Simulation summary

crystal; symmetry; case; theory; remark; result
orthorhombic CaGaP; Pnma; -; DFT (r2SCAN); -; ΔEf -0.9 eV/atom
orthorhombic CaPtGa2; Cmcm; neutral gallium-site vacancy; DFT (r2SCAN); -; change in net magnetic moment per vacancy 0.00 μ_B
triclinic Ca32Ti7NbN32; P1; -; r2SCANh; the magnetic order is undecided; "largest atomic magnetic moment 0.04 μ_B; magnetization 0.01 T"
MgZr3Co8; R3m; -; DFT (r2SCAN); -; "largest atomic magnetic moment 1.51 μ_B; magnetization 0.63 T; absolute value of the spin polarization at EF 45 %; energy by which FM order is favored over the best competing order 34 meV per magnetic atom"
orthorhombic PbAl2S4; Cccm; -; DFT (r2SCAN); -; ΔEf -1.1 eV/atom
orthorhombic Hf3ZnN; Cmcm; native nitrogen interstitial; DFT (r2SCAN); -; "binding energy Eb of one inserted N atom 1.97 eV; effective volume of one added nitrogen atom 3.9 Å³; total magnetic moment of the cell with one extra N atom relative to the pristine cell 0.00 μ_B"
BaCe2O4; Pnma; (001) surface; DFT (r2SCAN); -; work function Φ 2.7 eV
BaInAs; Pnma; -; DFT (r2SCAN); -; bulk modulus 38 GPa